First-principles data

We ran r²SCAN molecular dynamics on one impact of a neutral 25 eV Ar atom on initially bare monoclinic HfO2(-111), after adding 10.7 HCl per nm² (incident along the normal, on a line that passes 1.65 Å from Cl 1.4 Å below the top and 0.67 Å from H 4.0 Å below the top, slab at 0 K, depths below the host's highest atom, negative above it) (remark: one trajectory, not a mean) and found that its depth of the impinging particle after 1.2 fs of simulation time is -4.71 Å, its depth of the impinging particle after 7.1 fs of simulation time is -4.06 Å, its depth of the impinging particle after 13 fs of simulation time is -3.41 Å, its depth of the impinging particle after 18.9 fs of simulation time is -2.76 Å, its depth of the impinging particle after 24.9 fs of simulation time is -2.11 Å and its depth of the impinging particle after 30.9 fs of simulation time is -1.46 Å.
We ran r²SCAN molecular dynamics on one impact of a neutral 25 eV Ar atom on α-cristobalite SiO2(101) with 4.9 single silanols per nm², after adding 4.9 HCl per nm² (incident along the normal, on a line that passes 1.69 Å from H 0.7 Å above the top and 1.79 Å from O at the top, slab at 0 K, depths below the host's highest atom, negative above it) (remark: one trajectory, not a mean) and found that its depth of the impinging particle after 1.2 fs of simulation time is -4.83 Å, its depth of the impinging particle after 7.1 fs of simulation time is -4.18 Å, its depth of the impinging particle after 13 fs of simulation time is -3.53 Å, its depth of the impinging particle after 18.9 fs of simulation time is -2.88 Å, its depth of the impinging particle after 24.9 fs of simulation time is -2.24 Å and its depth of the impinging particle after 30.9 fs of simulation time is -1.59 Å.
When one impact of a neutral 50 eV Ar atom on clean Si(100)-p(2×2) with buckled dimers (polar angle 30° from the surface normal, flight line 0.69 Å from Si at the top and 1.27 Å from Si 1.4 Å down from the top, slab temperature 0 K, depth = distance below the highest host atom, negative if above) is calculated with r²SCAN molecular dynamics (remark: one trajectory, not a mean), the depth of the impinging particle after 24.8 fs of simulation time is -0.11 Å, the depth of the impinging particle after 32.3 fs of simulation time is 0.38 Å, the depth of the impinging particle after 94.3 fs of simulation time is 2.03 Å, the depth of the impinging particle after 229.3 fs of simulation time is 2.31 Å, the depth of the impinging particle after 376.3 fs of simulation time is -0.64 Å and the depth of the impinging particle after 520.3 fs of simulation time is -3.49 Å.
We ran r²SCAN molecular dynamics on one impact of a neutral 4 eV Xe atom on bare Pt(111) (incident at 45° from the normal, on a line that passes 1.61 Å from Pt at the top and 0.84 Å from Pt at the top, slab at 0 K, depths below the host's highest atom, negative above it) (remark: one trajectory, not a mean) and found that its depth of the impinging particle after 1.3 fs of simulation time is -4.35 Å, its depth of the impinging particle after 27.2 fs of simulation time is -3.90 Å, its depth of the impinging particle after 53.7 fs of simulation time is -3.43 Å, its depth of the impinging particle after 80.1 fs of simulation time is -2.97 Å, its depth of the impinging particle after 107.1 fs of simulation time is -2.52 Å and its depth of the impinging particle after 130.4 fs of simulation time is -2.23 Å.